ordered Hf$_{0.5}$Zr$_{0.5}$O$_2$ (Pc, #7), $\mathrm{Rh_{Hf}}$, polar orthorhombic phase, Hf and Zr in alternate (001) planes, charge 0, spin 1/2, about C1 symmetry, nucleus: Zr with 7 O at 2.08 to 2.30 Å, 3.65 Å from the atom with the most spin / PBEsol on HSE06 geometries (remark: hardly checked against measurements for such a metal; the isotropic part lacks core polarization) / ⁹¹Zr anisotropic hyperfine coupling constant b (A∥ = a + 2b): -1.83 MHz
monoclinic ZrO$_2$ (P2$_1$/c, #14), ($\mathrm{Ti_{Zr}}$–$\mathrm{F_{i}}$) defect complex, charge -2, spin 1/2, about C1 symmetry, nucleus: Zr with 7 O at 2.03 to 2.33 Å, 3.74 Å from the atom with the most spin / PBEsol on HSE06 geometries (remark: hardly checked against measurements for such a metal; the isotropic part lacks core polarization) / ⁹¹Zr anisotropic hyperfine coupling constant b (A∥ = a + 2b): -0.99 MHz